We ran HSE06 hybrid DFT on a Si dopant on an Al site (SiAl) in chalcopyrite CuAlS2 [No. 122] and found that its ε(+1/-1) − E_v is 2.36 eV and its E_c − ε(+1/-1) is 0.79 eV.

We ran HSE06 hybrid DFT on a random mixed crystal of La2Sn1.8Zr0.2O7 [No. 227] and found that its theoretical electronic band gap is 4.60 eV.

When the (010) surface plane of monoclinic InAl2P3 [No. 9] (outermost layer InAlP, subsurface P, from the bulk band edges) is calculated with r2SCAN meta-GGA, the electron affinity (EA) is 3.78 eV.

We ran r2SCAN meta-GGA on a small hole polaron in monoclinic Ba2TiO4 [No. 14] and found that its energy gain of the trapped state over the delocalized state is 0.72 eV, its trap level above the valence band edge is 2.04 eV and its strain energy of the distorted lattice is 1.32 eV.

When a N dopant on an O site (NO) in H-type La2Si2O7 (2i, frac. coords. 0.3 0.9 0.98, growth conditions minimizing the defect's E_form) is calculated with r2SCAN with HSE06 band edges, the E_form at the VBM (q = +3) is -2.68 eV, the E_form at the VBM (q = +2) is -1.49 eV, the E_form at the VBM (q = 0) is 1.99 eV and the E_form at the VBM (q = -1) is 4.18 eV.

When the (010) surface of Ba3P2O [Pbam] (ending in Ba over O, from the bulk band edges) is calculated with HSE06 hybrid DFT (remark: The ionisation energy lies outside the usual range, so it may be wrong), the electron affinity (EA) is 0.43 eV.

We ran r2SCAN meta-GGA on the (011) surface plane of orthorhombic LuCu2 [No. 74] (outermost layer Cu, subsurface LuCu) and found that its direction-averaged surface stress (tensile positive) is 0.7 N/m.

We ran HSE06 hybrid DFT on Li on Zn's site in Zn4Se3S [P-43m] (remark: further charges may be stable) and found that its ε(0/-1) − E_v is 0.12 eV and its E_c − ε(0/-1) is 2.46 eV.